Computed values

A free-standing 0.77 nm thick (0001) film of Al3Ir in P63/mmc (6 atomic layers, both faces Al-terminated and cut 1.32 Å above the next Al/Ir layer, 300 K, current along [1-100]) was studied in PBEsol on rescaled r²SCAN geometries (remark: not checked against measurements), where its ballistic conductance per unit width for a Fermi level shift of -0.2 eV equals 4.88 G₀/nm, its ballistic conductance per unit width for a Fermi level shift of -0.1 eV equals 5.80 G₀/nm, its ballistic conductance per unit width for a Fermi level shift of +0.1 eV equals 5.18 G₀/nm and its ballistic conductance per unit width for a Fermi level shift of +0.2 eV equals 4.92 G₀/nm. A self-supporting film (orientation (110), thickness 0.44 nm) of tetragonal Al3Ru2 in #139 (conduction along [1-1-1] at 300 K, 2 atomic planes thick) was studied in PBEsol + non-self-consistent spin-orbit coupling on rescaled r²SCAN geometries (remark: not checked against measurements; functionals differ widely on its moments), where its ballistic-limit G/W equals 3.08 G₀/nm, its ballistic conductance per unit area equals 0.550 ×10¹⁵ S/m², its ballistic conductance per unit area relative to bulk equals 1.73 and its σ/σ_bulk (same constant τ) equals 1.25.